Simulation summary

Na2LuMoO4(PO4) in Ibca, no. 73, O self-interstitial (O_i) / HSE06 (remark: further charges may be stable) / (+1/+2) CTL above the VBM 0.56 eV / (+1/+2) CTL below the CBM 5.15 eV / (0/+1) CTL above the VBM 1.51 eV / (0/+1) CTL below the CBM 4.20 eV / (-2/0) CTL above the VBM 3.58 eV / (-2/0) CTL below the CBM 2.13 eV
zinc molybdenum oxide (ZnMo2O7) in P2_1, no. 4, antisite Mo on the Zn sublattice (Mo_Zn) / r2SCAN with HSE06 band edges / (+3/+4) CTL above the VBM 1.73 eV / (+3/+4) CTL below the CBM 3.12 eV / (+2/+3) CTL above the VBM 1.99 eV / (+2/+3) CTL below the CBM 2.86 eV / (+1/+2) CTL above the VBM 2.63 eV / (+1/+2) CTL below the CBM 2.22 eV
strontium scandium oxide (Sr3Sc2O6) in I4/mmm, no. 139, Sr monovacancy (V_Sr), Wyck. 4e, frac. coords [0, 0, 0.18] / r2SCAN with HSE06 band edges (remark: further charges may be stable) / (-2/-1) CTL above the VBM 0.81 eV / (-2/-1) CTL below the CBM 3.24 eV
BiPS4 in Ibca, no. 73, Bi self-interstitial (Bi_i) / HSE06 (remark: From another starting structure this defect rearranged the whole cell, so a lower form exists, its energies are upper limits, and its levels may be wrong) / (+1/+3) CTL above the VBM 1.67 eV / (+1/+3) CTL below the CBM 0.61 eV
AgCuCdSiSe4 in I-4, no. 82, Sr dopant on an Ag site (Sr_Ag) / DD-RSH-CAM / (0/+1) CTL above the VBM 1.84 eV / (0/+1) CTL below the CBM 0.01 eV
BiInTeS2 in P2_1/m, no. 11, Ni dopant on an In site (Ni_In) / HSE06 / (+1/+3) CTL above the VBM 0.26 eV / (+1/+3) CTL below the CBM 1.35 eV / (-1/+1) CTL above the VBM 0.81 eV / (-1/+1) CTL below the CBM 0.80 eV
BaMo4O8(PO4)2 in I-42m, N on O's site, site 8i at 0.13 0.13 0.59 / HSE06 / (0/+1) CTL above the VBM 0.76 eV / (0/+1) CTL below the CBM 2.45 eV / (-1/0) CTL above the VBM 1.73 eV / (-1/0) CTL below the CBM 1.48 eV
MgO in Fm-3m, Sc on Mg's site next to a vacancy of O / PBE0 / (+2/+3) CTL above the VBM 2.28 eV / (+1/+2) CTL above the VBM 3.53 eV / (0/+1) CTL above the VBM 6.10 eV